## amorphous InGaZnO4 of low density (5.24 g/cm³), O atom (neighbours Ga at 1.85 Å (which has 4 O), Ga at 1.93 Å (5 O), Zn at 2.12 Å (4 O), In at 2.25 Å (6 O); 3.6 Å from the defect) at an O vacancy (charge 0; the missing O was bonded to 2 In and 1 Ga; nearest metals In at 1.7 Å, In at 1.8 Å, Ga at 2.2 Å, Ga at 2.9 Å and In at 3.4 Å)
r²SCAN with half a core hole results
remark: such values missed their lab check; a learned potential made the glass
O K-edge XANES onset shift (same atom, with defect minus without): -0.29 eV
O K-edge XANES centroid shift (same atom, with defect minus without): 0.34 eV

## α-cristobalite SiO<sub>2</sub>(101) surface with 4.9 single silanol groups per nm², band of the Si-O stretch of OH bonded to Si (mixed with the bend of OH bonded to Si; motion of the slab's own bonds; 5 modes per cell) at the reacting site before the step O-H* + InMe3 → O-InMe2* + CH4, 1.6 nm² cell
DFT (PBEsol) results
mean bond length ⟨r⟩ of the stretching bonds: 1.641 Å